According to r2SCAN+rVV10, the band of the Hf-O stretch of OH bonded to two Hf (mixed with the antisymmetric W-F stretch of F bonded to Hf and W; antisymmetric Hf-O stretch of O bonded to three Hf and W; the lower in wavenumber of 2 such; one mode per cell) at the reacting site after the step O-H* + WF6 → O-WF5* + HF on hydroxylated monoclinic HfO2(-111), with 2.3 terminal OH and 2.3 bridging OH per nm² (1.3 nm² cell) (remark: other bonds also changed, which the equation doesn't show; the product may have lower forms; less sure, as it couples to atoms that were held) has a share of the named motion in the band of 45 %.
According to PBEsol ΔSCF on r2SCAN+rVV10 geometries, a C atom (in C4H12NO3Si; bonded to 3 H and N; one of 2 alike) of the adsorbed product of the step O-SiMe2(NMe2)* + O3 → O-SiMe(NMe2)(OOOMe)* (earlier: SiMe2(NMe2)2 binds at O-H and loses NMe2 as HNMe2) on α-cristobalite SiO2(101) slab with single (Q3) silanols at a coverage of 4.9 nm⁻² (coverage = 0.61/nm2) (remark: not checked against measurements; the product may have lower forms) has a core-level C 1s binding-energy shift (relative to C bonded to 3 H and N in gaseous SiMe2(NMe2)2) of 0.01 eV.